{"formula": "AuInSiTe4", "sg": "I-4, no. 82", "case": "temperature: 900, bands: hse06, carriers: electrons, doping: 19", "xc": "perturbation theory (r²SCAN)", "ε∞ used in AMSET": 11.1}
{"formula": "CuGa2Nb", "sg": "P4/mmm, no. 123", "case": "spin-orbit: if heavy", "xc": "phonons alone in r²SCAN, at 300 K", "phonon contribution to the electrical resistivity at 300 K [micro-ohm cm]": 8.33, "electron MFP at 300 K (r²SCAN, incl. SOC correction if any) [nm]": 21.4}
{"formula": "Al4As2S3", "sg": "Cmc21", "case": "wavelength: 266, thickness: 1200, diameter: 40, bias: 3, gap: HSE06, bands: semilocal", "xc": "a photodiode's simulation (drift-diffusion, with HSE06's gap and AMSET on r²SCAN's bands)", "photodiode 3 dB bandwidth [GHz]": 13.78, "quantum efficiency η at λ = 266 nm [%]": 100, "bandwidth-efficiency product (BEP) [GHz]": 13.78, "saturation photocurrent density [A/cm²]": 1076.8}
{"formula": "C3Ti2V2", "sg": "Cmmm, no. 65", "xc": "r²SCAN with the coupling to phonons", "electronic specific heat coefficient γ calculated with r2SCAN [mJ/(mol K²)]": 7.83}
{"formula": "As16Hg3Mg", "sg": "P1, no. 1", "case": "temperature: 600, carriers: electrons, doping: 19", "xc": "r²SCAN's bands with HSE06's correction to the gap (with spin-orbit coupling)", "bandgap calculated with spin–orbit coupling (SOC) [eV]": 0.97}
{"formula": "AlV3O6F2", "sg": "Pmm2", "xc": "r²SCAN+U", "computed direct gap Eg^dir [eV]": 0.77}
{"formula": "Zn2Si2AsP3", "sg": "C2", "xc": "r2SCAN", "volumetric mass density [g/cc]": 3.78, "energy relative to competing phases [meV/atom]": 4, "cohesive energy per atom [eV atom⁻¹]": 3.53}
{"formula": "MoTi4Zr", "sg": "P-3m1, no. 164", "xc": "r2SCAN", "computed electronic band gap [eV]": 0.00}
{"formula": "BCTa2", "sg": "Cmcm, no. 63", "xc": "r2SCAN", "enthalpy of formation [eV atom⁻¹]": -0.73}
{"formula": "AlGe8Sb (0001) surface", "sg": "R3m, no. 160", "xc": "r²SCAN+rVV10", "specific surface energy [J/m^2]": 1.10}
{"formula": "K5Na2LiSi8", "sg": "P21", "case": "temperature: 300", "xc": "Boltzmann equation in PET-MAD, on a structure that the potential relaxed and DFT didn't", "ratio of coherences' conductivity κC to total lattice thermal conductivity at 300 K (Boltzmann equation, machine-learned force field) [%]": 62.00, "4-phonon scattering normalised by total scattering for heat-transporting modes at 300 K (phonon Boltzmann equation, MLFF) [%]": 13.0, "phonon mean-free-path at a normalised accumulated thermal conductivity of 0.5 at 300 K (Peierls–Boltzmann equation, ML interatomic potential) [nm]": 4.0, "300 K lattice thermal conductivity (LTC) along a from the Peierls–Boltzmann equation using a machine-learned potential [W m-1 K-1]": 0.34, "b-axis lattice thermal conductivity at 300 K (machine-learned interatomic potential, phonon BTE) [W m-1 K-1]": 0.38, "lattice thermal conductivity along the c axis at 300 K (BTE, MLIP) [W m-1 K-1]": 0.48}
{"formula": "Cu3HfO11Ta3", "sg": "Cc, no. 9", "xc": "r²SCAN+U", "enthalpy of formation [eV atom⁻¹]": -2.62}